1. 1T'-TaTe2: r2SCAN+D4 crystal density 8.92 g/cm^3, energy relative to the most stable decomposition products -41 meV per atom, DOS at the Fermi level 0.35 per eV per atom [expt.: density 9.4 g/cm³]
2. Ni25Si9 [P3, trigonal], non-spin-polarized: r2SCAN meta-GGA enthalpy of formation -0.44 eV per atom
3. half-Heusler HoPtSb: r2SCAN meta-GGA (remark: 4f moments left out) magnetization M 0.00 Bohr magnetons per atom
4. gahnite (ZnAl2O4): an optimally tuned hybrid (PBE-based) optimally tuned short-range exact-exchange fraction 33.9 %, Wannier function spread (tuning orbital) 0.84 Å²
5. V2Fe3Ge [P63/mmc]: r2SCAN meta-GGA magnetization M 0.00 Bohr magnetons per atom
6. Zn2HfO4 [P4_122, tetragonal]: r2SCAN meta-GGA enthalpy of formation -2.49 eV per atom
7. Ag16Cd7FeSi8O32 [C2, monoclinic]: r2SCAN meta-GGA atomic volume 13.3 Å³ per atom
8. Y2MgGa2 [P4/mbm, tetragonal]: r2SCAN meta-GGA γ (most stable face and termination) 1.13 J/m^2
9. CuAlTe2 [I-42d, tetragonal]: r2SCAN+rVV10, for its lowest face E_surf 0.52 J/m^2, surface ionization energy 5.19 eV
10. cubic SrTiO3: r2SCAN+rVV10 (on a learned potential's structures, which DFT didn't relax again where its forces were small, with any size correction from that potential's own relaxations) migration barrier E_m for 3D O diffusion by the vacancy mechanism 0.58 eV
11. Sc3TaRu4 [I4/mmm, tetragonal], (314) face: r2SCAN meta-GGA surface energy 2.48 J/m^2
12. Ta3Mo2Os [Cmmm]: r2SCAN meta-GGA computed energy band gap 0.00 eV
13. Li2TaO3 [Immm, orthorhombic], (103) face: r2SCAN+rVV10 surface energy 1.31 J/m^2
14. SrNb2O4 [Pbcm, orthorhombic], (010) face: r2SCAN meta-GGA electron affinity at the semilocal level 0.81 eV, semilocal ionization energy 2.12 eV
15. CuIn5Se4S4 [P-42m, tetragonal]: HSE06 hybrid DFT computed energy band gap 1.36 eV [expt.: CuIn5Se4S4 (phase not stated): band gap 1.3 eV (film, spray-pyrolysed)]
16. CaLa4Si3O13 [P6_3, hexagonal]: r2SCAN+U, at the ground state's structure Ce(III) 5d level depth below E_C (est.) 0.81 eV